DFT results

## polar o-Hf0.5Zr0.5O2 co-doped on the cation sublattice with Mg (3.12%) and W (3.12%), σ = 0, Hf15Zr15MgWO64 SQS (one configuration), lowest path found for P reversal of 32 f.u., no constraint on the path
r²SCAN results
remark: not checked against measurements
switching barrier E_b: 41.1 meV per formula unit

## interstitial Ga in amorphous HfO2, charge +3, Fermi level at the gap centre, ⟨lowest-energy site⟩ averaged over the simulation cells
DD-PBE0 on r²SCAN geometries results
remark: not checked against measurements; a learned potential made the glass
insertion energy relative to an isolated Ga atom: -3.45 eV

## β-Ga2O3 (C2/m), Ir on the Ga site (Ir(Ga)), charge +1, spin 1/2, on the Ga site with 6 O at a mean 2.00 Å, about Cs symmetry, nucleus: Ir with 6 O at 1.95 to 2.04 Å, part of the defect and with the most spin
HSE results
remark: transition-metal guests' couplings missed their lab check; the orbital term is left out, and may be large; the isotropic part lacks core polarization; in a test radical the isotropic part was over 25% off the all-electron value
anisotropic ¹⁹³Ir hyperfine constant b (A∥ = a + 2b): -21.7 MHz

## Ga vacancy plus 3 H near the interface of Al2SiO5 on GaN(0001), 3.5 Å deep in GaN, interface 1, Ga-face (0001) GaN/Al2SiO5
HISS results
remark: one site in one model; shallow levels aren't counted; includes a wider rearrangement of the stack; its depth differs with its charge
preferred charge state in the p-type limit (Fermi level at the GaN VBM): 6 e
stable charge q at the GaN conduction-band edge Fermi level position: 0.00 e